Relaxed structures from a DFT study of these cases:
- Mo(CO)6 adsorbed on chlorinated monoclinic HfO2(-111), with 2.3 terminal Cl and 6.9 bridging Cl per nm²
- the reaction Mo(CO)6 → Mo(CO)5* + CO on chlorinated monoclinic HfO2(-111), with 2.3 terminal Cl and 6.9 bridging Cl per nm²

They can include metastable forms and reference structures, such as a clean host or a free molecule. Learned potentials proposed many of the starting structures, and made any amorphous part.

A slab (C6Cl24Hf36MoO66), relaxed in r2SCAN+rVV10 with the first 42 atoms held:
133
Lattice="11.8704 0 0 -4.9449 11.0328 0 0 0 32.5" pbc="T T F"
Cl 4.512 2.11 6
Cl -1.092 5.788 6.001
Cl 5.172 9.465 6
Cl -0.351 2.509 6.469
Cl 5.913 6.187 6.468
Cl 0.31 9.863 6.469
Cl 7.944 3.608 6.684
Cl 2.34 7.286 6.684
Cl -3.265 10.963 6.684
Cl 7.888 0.628 6.99
Cl 2.283 4.305 6.99
Cl -3.322 7.982 6.99
O 10.39 0.469 8.192
Hf 9.594 2.335 8.177
O 4.785 4.146 8.191
Hf 3.989 6.012 8.177
O -0.821 7.824 8.192
Hf -1.616 9.69 8.177
Hf 3.752 2.41 8.281
Hf -1.853 6.087 8.281
Hf 4.412 9.765 8.281
O 4.139 0.48 8.472
O -1.466 4.158 8.473
O 4.799 7.835 8.473
Hf 6.124 0.074 8.667
Hf 0.519 3.752 8.666
Hf 6.784 7.429 8.666
O 1.78 2.051 8.759
O 8.045 5.728 8.76
O 2.44 9.406 8.759
Hf 0.452 0.42 8.874
Hf 6.717 4.098 8.874
Hf 1.112 7.775 8.874
O 5.896 2.092 9.122
O 0.29 5.77 9.122
O 6.556 9.447 9.122
O -0.585 2.196 9.509
O 5.68 5.873 9.509
O 0.076 9.551 9.509
O 8.383 2.891 9.671
O 2.778 6.569 9.671
O -2.828 10.246 9.671
O 3.76 2.921 10.388
O -1.846 6.598 10.388
O 4.42 10.276 10.389
O 6.624 0.19 10.748
O 1.018 3.868 10.747
O 7.284 7.545 10.747
O 0.229 0.289 10.985
O 6.495 3.966 10.986
O 0.89 7.644 10.985
Hf 5.438 2.033 11.284
Hf -0.167 5.71 11.283
Hf 6.099 9.387 11.283
O 4.192 0.409 11.45
O -1.414 4.087 11.452
O 4.852 7.764 11.451
Hf -0.273 2.315 11.622
Hf 5.993 5.992 11.622
Hf 0.387 9.67 11.622
Hf 8.527 3.476 11.668
Hf 2.923 7.154 11.666
Hf -2.683 10.833 11.666
O 9.672 1.69 11.829
O 4.067 5.369 11.828
O -1.538 9.047 11.828
Hf 8.429 0.061 11.981
Hf 2.824 3.739 11.982
Hf -2.781 7.417 11.981
O 1.754 1.821 12.295
O 8.019 5.496 12.296
O 2.415 9.174 12.294
O 7.238 1.907 12.518
O 1.634 5.586 12.515
O -3.972 9.265 12.516
O 4.496 2.843 12.884
O -1.109 6.521 12.883
O 5.157 10.195 12.885
O -0.124 2.905 13.643
O 6.142 6.582 13.642
O 0.539 10.261 13.642
O -2.365 10.944 13.75
O 8.843 3.583 13.752
O 3.24 7.264 13.75
O 7.977 -0.001 14.145
O 2.369 3.679 14.146
O -3.235 7.356 14.142
Hf 1.546 1.679 14.412
Hf 7.811 5.355 14.413
Hf 2.207 9.031 14.409
O 0.208 0.061 14.505
O 6.472 3.734 14.51
O 0.867 7.413 14.502
Hf 7.731 2.021 14.573
Hf 2.124 5.7 14.57
Hf -3.477 9.378 14.57
O 9.716 1.621 14.813
O 4.111 5.3 14.808
O -1.492 8.979 14.803
Hf 4.5 3.37 14.994
Hf -1.107 7.047 14.99
Hf 5.161 10.722 14.988
O 3.462 1.631 15.116
Hf -1.354 3.443 15.138
O -2.142 5.305 15.109
Hf 4.913 7.121 15.138
O 4.12 8.983 15.124
Hf -0.694 10.801 15.134
Cl 5.985 1.459 16.265
Cl 0.373 5.152 16.267
Cl 6.647 8.827 16.256
Cl 0.316 2.172 16.607
Cl 6.578 5.85 16.606
Cl 0.966 9.508 16.604
Cl 8.588 3.261 16.812
Cl 2.976 6.928 16.8
Cl -2.618 10.616 16.811
Cl 3.788 3.667 17.292
Cl -1.859 7.347 17.274
Cl 4.445 11.026 17.29
O 5.159 8.091 19.008
O 6.628 0.245 19.339
O 0.817 6.727 19.321
C 4.268 8.34 19.679
C 1.491 7.452 19.891
C 2.066 10.349 19.882
Mo 2.71 8.718 20.958
C 3.931 9.97 22.038
C 3.327 7.129 22.103
C 1.18 9.058 22.289
O 4.608 10.667 22.635
O 3.671 6.251 22.745
O 0.335 9.246 23.032

A slab (C6Cl24Hf36MoO66), relaxed in r2SCAN+rVV10 with the first 42 atoms held:
133
Lattice="11.8704 0 0 -4.9449 11.0328 0 0 0 32.5" pbc="T T F"
Cl 4.512 2.11 6
Cl -1.092 5.788 6.001
Cl 5.172 9.465 6
Cl -0.351 2.509 6.469
Cl 5.913 6.187 6.468
Cl 0.31 9.863 6.469
Cl 7.944 3.608 6.684
Cl 2.34 7.286 6.684
Cl -3.265 10.963 6.684
Cl 7.888 0.628 6.99
Cl 2.283 4.305 6.99
Cl -3.322 7.982 6.99
O 10.39 0.469 8.192
Hf 9.594 2.335 8.177
O 4.785 4.146 8.191
Hf 3.989 6.012 8.177
O -0.821 7.824 8.192
Hf -1.616 9.69 8.177
Hf 3.752 2.41 8.281
Hf -1.853 6.087 8.281
Hf 4.412 9.765 8.281
O 4.139 0.48 8.472
O -1.466 4.158 8.473
O 4.799 7.835 8.473
Hf 6.124 0.074 8.667
Hf 0.519 3.752 8.666
Hf 6.784 7.429 8.666
O 1.78 2.051 8.759
O 8.045 5.728 8.76
O 2.44 9.406 8.759
Hf 0.452 0.42 8.874
Hf 6.717 4.098 8.874
Hf 1.112 7.775 8.874
O 5.896 2.092 9.122
O 0.29 5.77 9.122
O 6.556 9.447 9.122
O -0.585 2.196 9.509
O 5.68 5.873 9.509
O 0.076 9.551 9.509
O 8.383 2.891 9.671
O 2.778 6.569 9.671
O -2.828 10.246 9.671
O 3.76 2.921 10.389
O -1.846 6.599 10.389
O 4.42 10.276 10.387
O 6.624 0.19 10.747
O 1.019 3.868 10.747
O 7.283 7.545 10.747
O 0.229 0.289 10.985
O 6.494 3.967 10.985
O 0.89 7.644 10.985
Hf 5.439 2.032 11.283
Hf -0.167 5.71 11.284
Hf 6.098 9.387 11.283
O 4.192 0.409 11.45
O -1.413 4.087 11.451
O 4.851 7.764 11.451
Hf -0.273 2.315 11.622
Hf 5.992 5.993 11.623
Hf 0.387 9.67 11.622
Hf 8.527 3.478 11.667
Hf 2.922 7.154 11.668
Hf -2.682 10.832 11.666
O 9.672 1.692 11.828
O 4.067 5.368 11.83
O -1.538 9.046 11.828
Hf 8.429 0.062 11.981
Hf 2.823 3.739 11.981
Hf -2.781 7.417 11.982
O 1.755 1.819 12.294
O 8.019 5.498 12.295
O 2.414 9.174 12.296
O 7.239 1.91 12.516
O 1.632 5.585 12.518
O -3.972 9.264 12.515
O 4.496 2.84 12.885
O -1.109 6.521 12.885
O 5.157 10.199 12.882
O -0.121 2.907 13.642
O 6.141 6.583 13.643
O 0.536 10.261 13.642
O 8.845 3.588 13.75
O -2.365 10.942 13.75
O 3.238 7.26 13.751
O 7.976 0.001 14.142
O 2.372 3.677 14.145
O -3.236 7.357 14.146
Hf 1.547 1.676 14.409
Hf 7.811 5.356 14.412
Hf 2.206 9.032 14.413
O 0.207 0.058 14.502
O 6.473 3.739 14.505
O 0.867 7.412 14.51
Hf 7.734 2.022 14.57
Hf 2.126 5.698 14.572
Hf -3.481 9.378 14.57
O 9.718 1.624 14.803
O 4.111 5.298 14.813
O -1.494 8.978 14.808
Hf 4.501 3.367 14.988
Hf -1.105 7.048 14.994
Hf 5.158 10.725 14.99
O 3.459 1.628 15.124
Hf -1.354 3.446 15.134
O -2.143 5.309 15.116
Hf 4.911 7.121 15.138
O 4.123 8.983 15.108
Hf -0.692 10.799 15.138
Cl 5.987 1.472 16.255
Cl 0.38 5.138 16.265
Cl 6.638 8.83 16.267
Cl 0.306 2.154 16.605
Cl 6.581 5.85 16.607
Cl 0.973 9.528 16.606
Cl 8.593 3.261 16.81
Cl 2.983 6.939 16.812
Cl -2.632 10.606 16.799
Cl 3.786 3.671 17.291
Cl -1.819 7.346 17.291
Cl 4.404 11.025 17.272
O 4.529 0.717 18.987
O 7.075 10.376 19.333
O 1.023 3.915 19.355
C 3.628 0.963 19.646
C 0.835 0.07 19.885
C 1.414 2.977 19.876
Mo 2.074 1.338 20.932
C 3.314 2.582 21.994
C -2.235 10.78 22.062
C 0.578 1.67 22.301
O 4.005 3.273 22.582
O -1.879 9.902 22.697
O -0.24 1.85 23.075

A slab (C6Cl24Hf36MoO66), relaxed in r2SCAN+rVV10 with the first 42 atoms held:
133
Lattice="11.8704 0 0 -4.9449 11.0328 0 0 0 32.5" pbc="T T F"
Cl 4.512 2.11 6
Cl -1.092 5.788 6.001
Cl 5.172 9.465 6
Cl -0.351 2.509 6.469
Cl 5.913 6.187 6.468
Cl 0.31 9.863 6.469
Cl 7.944 3.608 6.684
Cl 2.34 7.286 6.684
Cl -3.265 10.963 6.684
Cl 7.888 0.628 6.99
Cl 2.283 4.305 6.99
Cl -3.322 7.982 6.99
O 10.39 0.469 8.192
Hf 9.594 2.335 8.177
O 4.785 4.146 8.191
Hf 3.989 6.012 8.177
O -0.821 7.824 8.192
Hf -1.616 9.69 8.177
Hf 3.752 2.41 8.281
Hf -1.853 6.087 8.281
Hf 4.412 9.765 8.281
O 4.139 0.48 8.472
O -1.466 4.158 8.473
O 4.799 7.835 8.473
Hf 6.124 0.074 8.667
Hf 0.519 3.752 8.666
Hf 6.784 7.429 8.666
O 1.78 2.051 8.759
O 8.045 5.728 8.76
O 2.44 9.406 8.759
Hf 0.452 0.42 8.874
Hf 6.717 4.098 8.874
Hf 1.112 7.775 8.874
O 5.896 2.092 9.122
O 0.29 5.77 9.122
O 6.556 9.447 9.122
O -0.585 2.196 9.509
O 5.68 5.873 9.509
O 0.076 9.551 9.509
O 8.383 2.891 9.671
O 2.778 6.569 9.671
O -2.828 10.246 9.671
O 3.76 2.921 10.387
O -1.846 6.598 10.389
O 4.419 10.276 10.389
O 6.624 0.19 10.747
O 1.018 3.868 10.747
O 7.283 7.544 10.747
O 0.229 0.289 10.985
O 6.495 3.967 10.985
O 0.89 7.645 10.985
Hf 5.44 2.032 11.281
Hf -0.168 5.71 11.285
Hf 6.097 9.388 11.284
O 4.192 0.41 11.452
O -1.413 4.087 11.452
O 4.852 7.764 11.453
Hf -0.273 2.314 11.622
Hf 5.993 5.993 11.623
Hf 0.388 9.67 11.622
Hf 8.527 3.476 11.668
Hf 2.922 7.154 11.668
Hf -2.683 10.832 11.667
O 9.672 1.691 11.827
O 4.066 5.369 11.828
O -1.538 9.046 11.828
Hf 8.429 0.062 11.983
Hf 2.821 3.741 11.977
Hf -2.781 7.417 11.981
O 1.756 1.819 12.293
O 8.02 5.497 12.296
O 2.415 9.175 12.297
O 7.238 1.907 12.519
O 1.632 5.588 12.517
O -3.973 9.262 12.515
O 4.499 2.849 12.879
O -1.107 6.522 12.884
O 5.156 10.199 12.884
O -0.121 2.904 13.641
O 6.143 6.582 13.644
O 0.537 10.258 13.642
O -2.367 10.937 13.749
O 8.845 3.585 13.751
O 3.239 7.262 13.753
O 7.973 0.001 14.149
O 2.371 3.679 14.136
O -3.234 7.355 14.145
Hf 1.547 1.676 14.41
Hf 7.814 5.354 14.412
Hf 2.208 9.032 14.412
O 0.208 0.058 14.505
O 6.475 3.737 14.503
O 0.869 7.413 14.512
Hf 7.733 2.022 14.577
Hf 2.127 5.697 14.575
Hf -3.479 9.376 14.569
O 9.718 1.622 14.804
O 4.113 5.301 14.809
O -1.494 8.977 14.812
Hf 4.501 3.368 14.973
Hf -1.105 7.046 14.994
Hf 5.161 10.724 14.994
O 3.47 1.625 15.093
Hf -1.352 3.443 15.136
O -2.141 5.306 15.113
Hf 4.913 7.122 15.138
O 4.124 8.984 15.114
Hf -0.692 10.797 15.137
Cl 5.976 1.487 16.276
Cl 0.378 5.146 16.268
Cl 6.649 8.819 16.259
Cl 0.31 2.167 16.604
Cl 6.57 5.835 16.611
Cl 0.98 9.533 16.608
Cl 8.594 3.26 16.809
Cl 2.983 6.939 16.812
Cl -2.619 10.624 16.809
Cl 3.691 3.652 17.247
Cl -1.831 7.343 17.288
Cl 4.437 11.022 17.284
O 5.395 7.954 19.067
O 6.266 3.486 19.349
O 1.807 5.15 19.549
C 5.103 7.108 19.779
C 5.637 4.241 19.929
C 2.82 5.295 20.054
Mo 4.588 5.6 21.066
C 6.299 5.932 22.15
C 4.066 4.074 22.341
C 3.612 6.952 22.264
O 7.243 6.12 22.764
O 3.08 7.703 22.938
O 3.772 3.22 23.038

A slab (C6Cl24Hf36MoO66), relaxed in r2SCAN+rVV10 with the first 42 atoms held:
133
Lattice="11.8704 0 0 -4.9449 11.0328 0 0 0 32.5" pbc="T T F"
Cl 4.512 2.11 6
Cl -1.092 5.788 6.001
Cl 5.172 9.465 6
Cl -0.351 2.509 6.469
Cl 5.913 6.187 6.468
Cl 0.31 9.863 6.469
Cl 7.944 3.608 6.684
Cl 2.34 7.286 6.684
Cl -3.265 10.963 6.684
Cl 7.888 0.628 6.99
Cl 2.283 4.305 6.99
Cl -3.322 7.982 6.99
O 10.39 0.469 8.192
Hf 9.594 2.335 8.177
O 4.785 4.146 8.191
Hf 3.989 6.012 8.177
O -0.821 7.824 8.192
Hf -1.616 9.69 8.177
Hf 3.752 2.41 8.281
Hf -1.853 6.087 8.281
Hf 4.412 9.765 8.281
O 4.139 0.48 8.472
O -1.466 4.158 8.473
O 4.799 7.835 8.473
Hf 6.124 0.074 8.667
Hf 0.519 3.752 8.666
Hf 6.784 7.429 8.666
O 1.78 2.051 8.759
O 8.045 5.728 8.76
O 2.44 9.406 8.759
Hf 0.452 0.42 8.874
Hf 6.717 4.098 8.874
Hf 1.112 7.775 8.874
O 5.896 2.092 9.122
O 0.29 5.77 9.122
O 6.556 9.447 9.122
O -0.585 2.196 9.509
O 5.68 5.873 9.509
O 0.076 9.551 9.509
O 8.383 2.891 9.671
O 2.778 6.569 9.671
O -2.828 10.246 9.671
O 3.759 2.921 10.389
O -1.845 6.598 10.387
O 4.42 10.276 10.388
O 6.624 0.189 10.748
O 1.019 3.868 10.747
O 7.284 7.545 10.747
O 0.23 0.289 10.985
O 6.494 3.966 10.985
O 0.89 7.644 10.985
Hf 5.438 2.032 11.284
Hf -0.165 5.709 11.282
Hf 6.098 9.388 11.284
O 4.192 0.409 11.452
O -1.413 4.087 11.452
O 4.852 7.764 11.452
Hf -0.273 2.315 11.622
Hf 5.992 5.992 11.622
Hf 0.387 9.67 11.623
Hf 8.528 3.477 11.667
Hf 2.922 7.153 11.668
Hf -2.683 10.832 11.668
O 9.673 1.691 11.828
O 4.067 5.369 11.828
O -1.538 9.047 11.828
Hf 8.43 0.061 11.981
Hf 2.824 3.739 11.983
Hf -2.784 7.418 11.978
O 1.755 1.819 12.296
O 8.021 5.497 12.294
O 2.415 9.174 12.296
O 7.238 1.907 12.515
O 1.633 5.585 12.519
O -3.973 9.265 12.517
O 4.496 2.843 12.884
O -1.107 6.525 12.88
O 5.158 10.199 12.884
O -0.123 2.904 13.642
O 6.144 6.582 13.641
O 0.537 10.26 13.644
O 8.844 3.583 13.749
O 3.24 7.262 13.751
O -2.366 10.939 13.753
O 7.977 0 14.144
O 2.369 3.678 14.148
O -3.234 7.356 14.137
Hf 1.548 1.677 14.412
Hf 7.812 5.354 14.41
Hf 2.209 9.032 14.411
O 0.208 0.058 14.511
O 6.474 3.736 14.506
O 0.87 7.414 14.504
Hf 7.732 2.022 14.569
Hf 2.128 5.699 14.576
Hf -3.479 9.375 14.574
O 9.717 1.622 14.812
O 4.113 5.299 14.804
O -1.493 8.978 14.811
Hf 4.501 3.368 14.994
Hf -1.104 7.045 14.975
Hf 5.16 10.724 14.993
O 3.463 1.628 15.116
Hf -1.352 3.442 15.136
O -2.136 5.304 15.097
Hf 4.913 7.121 15.136
O 4.124 8.984 15.113
Hf -0.693 10.799 15.139
Cl 5.989 1.464 16.258
Cl 0.373 5.161 16.274
Cl 6.643 8.823 16.268
Cl 0.318 2.176 16.607
Cl 6.577 5.845 16.605
Cl 0.967 9.513 16.61
Cl 8.591 3.266 16.81
Cl 2.989 6.936 16.809
Cl -2.626 10.613 16.811
Cl 3.779 3.667 17.285
Cl -1.899 7.33 17.253
Cl 4.437 11.02 17.288
O 4.703 0.554 19.017
O 0.669 7.143 19.379
O -3.784 8.773 19.582
C -0.518 10.754 19.75
C 0.042 7.902 19.957
C -2.774 8.931 20.089
Mo -1.001 9.277 21.08
C 0.724 9.672 22.121
C -1.982 10.655 22.243
C -1.48 7.79 22.42
O 1.679 9.902 22.7
O 2.429 0.392 22.895
O -1.746 6.965 23.162

A slab (C6Cl24Hf36MoO66), relaxed in r2SCAN+rVV10 with the first 42 atoms held:
133
Lattice="11.8704 0 0 -4.9449 11.0328 0 0 0 32.5" pbc="T T F"
Cl 4.512 2.11 6
Cl -1.092 5.788 6.001
Cl 5.172 9.465 6
Cl -0.351 2.509 6.469
Cl 5.913 6.187 6.468
Cl 0.31 9.863 6.469
Cl 7.944 3.608 6.684
Cl 2.34 7.286 6.684
Cl -3.265 10.963 6.684
Cl 7.888 0.628 6.99
Cl 2.283 4.305 6.99
Cl -3.322 7.982 6.99
O 10.39 0.469 8.192
Hf 9.594 2.335 8.177
O 4.785 4.146 8.191
Hf 3.989 6.012 8.177
O -0.821 7.824 8.192
Hf -1.616 9.69 8.177
Hf 3.752 2.41 8.281
Hf -1.853 6.087 8.281
Hf 4.412 9.765 8.281
O 4.139 0.48 8.472
O -1.466 4.158 8.473
O 4.799 7.835 8.473
Hf 6.124 0.074 8.667
Hf 0.519 3.752 8.666
Hf 6.784 7.429 8.666
O 1.78 2.051 8.759
O 8.045 5.728 8.76
O 2.44 9.406 8.759
Hf 0.452 0.42 8.874
Hf 6.717 4.098 8.874
Hf 1.112 7.775 8.874
O 5.896 2.092 9.122
O 0.29 5.77 9.122
O 6.556 9.447 9.122
O -0.585 2.196 9.509
O 5.68 5.873 9.509
O 0.076 9.551 9.509
O 8.383 2.891 9.671
O 2.778 6.569 9.671
O -2.828 10.246 9.671
O 3.76 2.921 10.387
O -1.846 6.599 10.389
O 4.42 10.276 10.388
O 6.624 0.19 10.747
O 1.019 3.868 10.747
O 7.284 7.545 10.747
O 0.229 0.289 10.985
O 6.495 3.967 10.985
O 0.89 7.645 10.985
Hf 5.44 2.031 11.28
Hf -0.167 5.711 11.285
Hf 6.099 9.387 11.284
O 4.192 0.41 11.451
O -1.412 4.087 11.45
O 4.852 7.764 11.451
Hf -0.273 2.314 11.622
Hf 5.993 5.993 11.623
Hf 0.387 9.671 11.623
Hf 8.528 3.478 11.667
Hf 2.922 7.155 11.668
Hf -2.682 10.832 11.667
O 9.673 1.692 11.829
O 4.066 5.369 11.828
O -1.538 9.047 11.828
Hf 8.43 0.061 11.982
Hf 2.821 3.74 11.977
Hf -2.781 7.417 11.982
O 1.755 1.819 12.294
O 8.021 5.498 12.295
O 2.414 9.175 12.297
O 7.239 1.909 12.515
O 1.632 5.587 12.517
O -3.972 9.262 12.516
O 4.497 2.844 12.879
O -1.107 6.522 12.885
O 5.157 10.198 12.883
O -0.122 2.904 13.642
O 6.144 6.585 13.641
O 0.536 10.259 13.644
O 8.849 3.587 13.75
O 3.238 7.263 13.752
O -2.366 10.939 13.751
O 7.976 0.002 14.146
O 2.371 3.678 14.139
O -3.234 7.356 14.147
Hf 1.548 1.675 14.412
Hf 7.815 5.357 14.412
Hf 2.207 9.033 14.414
O 0.206 0.057 14.505
O 6.476 3.739 14.497
O 0.869 7.413 14.513
Hf 7.735 2.023 14.569
Hf 2.128 5.698 14.573
Hf -3.479 9.377 14.572
O 9.718 1.623 14.81
O 4.114 5.299 14.804
O -1.493 8.978 14.812
Hf 4.504 3.367 14.968
Hf -1.103 7.047 14.996
Hf 5.16 10.724 14.993
O 3.466 1.627 15.108
Hf -1.351 3.444 15.138
O -2.139 5.307 15.116
Hf 4.913 7.12 15.136
O 4.124 8.983 15.113
Hf -0.692 10.797 15.143
Cl 5.984 1.481 16.26
Cl 0.383 5.143 16.27
Cl 6.644 8.821 16.268
Cl 0.313 2.165 16.605
Cl 6.575 5.84 16.605
Cl 0.982 9.533 16.608
Cl 8.59 3.261 16.81
Cl 2.99 6.935 16.815
Cl -2.629 10.616 16.806
Cl 3.741 3.668 17.257
Cl -1.819 7.345 17.291
Cl 4.438 11.021 17.287
O 4.568 0.726 19.067
O 1.172 3.759 19.56
C 4.257 1.502 19.847
O 5.508 5.116 19.874
C 2.085 3.439 20.165
C 4.864 4.309 20.361
Mo 3.719 2.867 21.279
C 2.587 1.428 22.209
C 5.353 2.31 22.389
O 1.959 0.63 22.729
C 3.194 4.223 22.733
O 6.266 2.002 23
O 2.904 4.975 23.541

A slab (C6Cl24Hf36MoO66), relaxed in r2SCAN+rVV10 with the first 42 atoms held:
133
Lattice="11.8704 0 0 -4.9449 11.0328 0 0 0 32.5" pbc="T T F"
Cl 4.512 2.11 6
Cl -1.092 5.788 6.001
Cl 5.172 9.465 6
Cl -0.351 2.509 6.469
Cl 5.913 6.187 6.468
Cl 0.31 9.863 6.469
Cl 7.944 3.608 6.684
Cl 2.34 7.286 6.684
Cl -3.265 10.963 6.684
Cl 7.888 0.628 6.99
Cl 2.283 4.305 6.99
Cl -3.322 7.982 6.99
O 10.39 0.469 8.192
Hf 9.594 2.335 8.177
O 4.785 4.146 8.191
Hf 3.989 6.012 8.177
O -0.821 7.824 8.192
Hf -1.616 9.69 8.177
Hf 3.752 2.41 8.281
Hf -1.853 6.087 8.281
Hf 4.412 9.765 8.281
O 4.139 0.48 8.472
O -1.466 4.158 8.473
O 4.799 7.835 8.473
Hf 6.124 0.074 8.667
Hf 0.519 3.752 8.666
Hf 6.784 7.429 8.666
O 1.78 2.051 8.759
O 8.045 5.728 8.76
O 2.44 9.406 8.759
Hf 0.452 0.42 8.874
Hf 6.717 4.098 8.874
Hf 1.112 7.775 8.874
O 5.896 2.092 9.122
O 0.29 5.77 9.122
O 6.556 9.447 9.122
O -0.585 2.196 9.509
O 5.68 5.873 9.509
O 0.076 9.551 9.509
O 8.383 2.891 9.671
O 2.778 6.569 9.671
O -2.828 10.246 9.671
O 3.759 2.921 10.389
O -1.845 6.598 10.387
O 4.42 10.276 10.388
O 6.624 0.189 10.748
O 1.019 3.868 10.747
O 7.284 7.545 10.747
O 0.23 0.289 10.985
O 6.494 3.966 10.985
O 0.89 7.644 10.985
Hf 5.438 2.032 11.284
Hf -0.165 5.709 11.282
Hf 6.098 9.388 11.284
O 4.192 0.409 11.452
O -1.413 4.087 11.452
O 4.852 7.764 11.452
Hf -0.273 2.315 11.622
Hf 5.992 5.992 11.622
Hf 0.387 9.67 11.623
Hf 8.528 3.477 11.666
Hf 2.922 7.154 11.668
Hf -2.683 10.832 11.668
O 9.673 1.691 11.828
O 4.067 5.368 11.827
O -1.539 9.047 11.828
Hf 8.43 0.061 11.981
Hf 2.824 3.739 11.983
Hf -2.784 7.418 11.978
O 1.755 1.819 12.296
O 8.021 5.497 12.294
O 2.415 9.174 12.296
O 7.238 1.907 12.515
O 1.633 5.585 12.519
O -3.973 9.265 12.517
O 4.496 2.842 12.884
O -1.106 6.525 12.88
O 5.158 10.199 12.884
O -0.123 2.903 13.642
O 6.144 6.582 13.641
O 0.538 10.26 13.645
O 8.844 3.582 13.748
O 3.24 7.262 13.751
O -2.366 10.94 13.753
O 7.977 0 14.144
O 2.369 3.678 14.149
O -3.234 7.356 14.137
Hf 1.547 1.677 14.412
Hf 7.812 5.354 14.41
Hf 2.209 9.032 14.411
O 0.208 0.058 14.512
O 6.474 3.736 14.506
O 0.87 7.414 14.504
Hf 7.732 2.022 14.568
Hf 2.128 5.699 14.576
Hf -3.478 9.375 14.574
O 9.717 1.622 14.812
O 4.113 5.299 14.804
O -1.492 8.978 14.81
Hf 4.501 3.368 14.994
Hf -1.104 7.045 14.974
Hf 5.16 10.724 14.993
O 3.462 1.628 15.117
Hf -1.352 3.442 15.136
O -2.136 5.303 15.096
Hf 4.913 7.121 15.136
O 4.124 8.984 15.112
Hf -0.693 10.799 15.139
Cl 5.99 1.464 16.257
Cl 0.372 5.162 16.275
Cl 6.643 8.823 16.268
Cl 0.319 2.176 16.608
Cl 6.577 5.845 16.605
Cl 0.966 9.513 16.611
Cl 8.592 3.267 16.81
Cl 2.99 6.937 16.808
Cl -2.625 10.612 16.812
Cl 3.78 3.668 17.285
Cl -1.903 7.33 17.252
Cl 4.435 11.02 17.288
O 4.704 0.574 19.009
O 0.7 7.136 19.334
O -3.743 8.763 19.632
C -0.492 10.763 19.741
C 0.091 7.9 19.924
C -2.723 8.924 20.118
Mo -0.929 9.273 21.071
C 0.825 9.667 22.061
C -1.878 10.637 22.276
C -1.363 7.778 22.417
O 1.797 9.896 22.613
O 2.549 0.363 22.952
O -1.6 6.948 23.163

A slab (C5Cl24Hf36MoO65), relaxed in r2SCAN+rVV10 with the first 42 atoms held:
131
Lattice="11.8704 0 0 -4.9449 11.0328 0 0 0 32.5" pbc="T T F"
Cl 4.512 2.11 6
Cl -1.092 5.788 6.001
Cl 5.172 9.465 6
Cl -0.351 2.509 6.469
Cl 5.913 6.187 6.468
Cl 0.31 9.863 6.469
Cl 7.944 3.608 6.684
Cl 2.34 7.286 6.684
Cl -3.265 10.963 6.684
Cl 7.888 0.628 6.99
Cl 2.283 4.305 6.99
Cl -3.322 7.982 6.99
O 10.39 0.469 8.192
Hf 9.594 2.335 8.177
O 4.785 4.146 8.191
Hf 3.989 6.012 8.177
O -0.821 7.824 8.192
Hf -1.616 9.69 8.177
Hf 3.752 2.41 8.281
Hf -1.853 6.087 8.281
Hf 4.412 9.765 8.281
O 4.139 0.48 8.472
O -1.466 4.158 8.473
O 4.799 7.835 8.473
Hf 6.124 0.074 8.667
Hf 0.519 3.752 8.666
Hf 6.784 7.429 8.666
O 1.78 2.051 8.759
O 8.045 5.728 8.76
O 2.44 9.406 8.759
Hf 0.452 0.42 8.874
Hf 6.717 4.098 8.874
Hf 1.112 7.775 8.874
O 5.896 2.092 9.122
O 0.29 5.77 9.122
O 6.556 9.447 9.122
O -0.585 2.196 9.509
O 5.68 5.873 9.509
O 0.076 9.551 9.509
O 8.383 2.891 9.671
O 2.778 6.569 9.671
O -2.828 10.246 9.671
O 3.762 2.92 10.387
O -1.848 6.601 10.388
O 4.419 10.275 10.388
O 6.624 0.191 10.746
O 1.019 3.868 10.745
O 7.282 7.545 10.748
O 0.229 0.288 10.985
O 6.494 3.966 10.986
O 0.89 7.645 10.985
Hf 5.446 2.027 11.275
Hf -0.171 5.713 11.284
Hf 6.098 9.388 11.284
O 4.193 0.411 11.45
O -1.413 4.087 11.45
O 4.852 7.763 11.454
Hf -0.275 2.314 11.622
Hf 5.992 5.993 11.625
Hf 0.387 9.671 11.625
Hf 8.527 3.477 11.669
Hf 2.922 7.155 11.669
Hf -2.682 10.832 11.668
O 9.671 1.692 11.826
O 4.066 5.365 11.833
O -1.537 9.048 11.828
Hf 8.431 0.061 11.984
Hf 2.813 3.741 11.97
Hf -2.782 7.419 11.984
O 1.756 1.819 12.292
O 8.02 5.499 12.297
O 2.415 9.174 12.298
O 7.238 1.907 12.518
O 1.63 5.586 12.514
O -3.971 9.264 12.518
O 4.498 2.839 12.881
O -1.11 6.525 12.882
O 5.157 10.202 12.881
O -0.118 2.907 13.638
O 6.137 6.574 13.648
O 0.536 10.266 13.642
O 8.846 3.585 13.749
O 3.242 7.253 13.752
O -2.364 10.945 13.751
O 7.974 0.002 14.15
O 2.376 3.678 14.13
O -3.237 7.357 14.148
Hf 1.545 1.675 14.411
Hf 7.817 5.356 14.415
Hf 2.209 9.032 14.415
O 0.208 0.057 14.506
O 6.475 3.737 14.487
O 0.869 7.413 14.506
Hf 7.739 2.021 14.579
Hf 2.124 5.7 14.57
Hf -3.477 9.379 14.577
O 9.724 1.623 14.794
O 4.107 5.29 14.84
O -1.491 8.981 14.802
Hf 4.507 3.358 14.931
Hf -1.103 7.05 14.998
Hf 5.162 10.724 14.996
O 3.459 1.632 15.13
Hf -1.35 3.444 15.135
O -2.134 5.307 15.108
Hf 4.913 7.118 15.146
O 4.132 8.981 15.098
Hf -0.692 10.798 15.144
Cl 5.966 1.512 16.278
Cl 0.384 5.145 16.269
Cl 6.644 8.818 16.271
Cl 0.312 2.166 16.6
Cl 6.576 5.833 16.613
Cl 0.994 9.547 16.592
Cl 8.591 3.261 16.796
Cl 2.978 6.96 16.811
Cl -2.629 10.61 16.805
Cl 3.694 3.72 17.263
Cl -1.817 7.351 17.282
Cl 4.419 11.027 17.272
O -0.164 10.889 19.193
C 4.48 0.956 19.341
C 5.914 3.425 19.721
O 7.019 3.722 19.726
C 1.99 2.265 19.823
Mo 3.946 2.868 19.757
O 0.909 1.899 19.901
C 3.405 4.771 20.326
O 3.112 5.814 20.686
C 4.129 2.403 21.648
O 4.238 2.129 22.76
